compound	symmetry	system	method	result
calcium cyanamide	R-3m	point defect S<sub>N</sub>	r2SCAN with HSE06 band edges	unpaired electrons (charge +1) 0.00; unpaired electrons (charge 0) 1; unpaired electrons (charge -1) 0.00
scandium tungstate	Pbcn	vanadium substitutional on Sc	r2SCAN with HSE06 band edges	unpaired electrons (charge +2) 0.00; unpaired electrons (charge +1) 1; unpaired electrons (charge 0) 2; unpaired electrons (charge -1) 3